| Compound | Case | Functional | Remark | Result |
|---|---|---|---|---|
| fully CH3-passivated Si(111) (one group on each first-layer atom) | band of the antisymmetric C-H stretch of CH3 bonded to Si (18 modes per cell), 1.2 nm² supercell | r2SCAN+rVV10 | not checked against measurements; this method's intensities are noisy on Si and Ge, and weak ones by twofold or more | surface-normal component of the infrared intensity per cell 1.5 km/mol |
| a-TiO2 surface terminated by OH (4.1 nm⁻²), with Ru(dmbd)(CO)2 chemisorbed through loss of CO from Ru(dmbd)(CO)3 | reaction Ru(dmbd)(CO)2* + H2 → Ru(dmbd)(CO)2(H2) (which leaves the surface), 1.46 nm² supercell, gas pressure 10 Pa | transition-state theory on HSE06-D3(BJ)//r2SCAN+rVV10 | not checked against measurements; one patch of a glass that a learned potential made | Arrhenius activation energy at 250 °C, relative to the adsorbed state 0.69 eV; log10(k/s⁻¹) from the adsorbed state at 250 °C 6.2; decadic logarithm of the reverse reaction rate constant, k in s⁻¹, at 250 °C 7.8; Arrhenius activation energy for product desorption into the gas phase at 250 °C 0.80 eV; log10 of the first-order rate constant for desorption of the gaseous product in s⁻¹ at 250 °C 10.2; log10 of the reaction probability at 250 °C -5.5 |
| tetragonal barium metatitanate | B on the Ba site | r2SCAN with HSE06 band edges + a hydrogenic model with r2SCAN's band mass | the perfect host is probably unstable at 0 K; the host's gap is unsure; this method missed its lab check | E(0/1+) - E_VBM 3.31 eV; E_CBM - E(0/1+) 0.00 eV |
| the gas-phase dissociative electron attachment e⁻ + As(tBu) → As + tBu⁻ | - | r2SCAN-D4//ωB97X-D3(BJ) | not checked against measurements | thermodynamic threshold energy at 0 K 2.18 eV |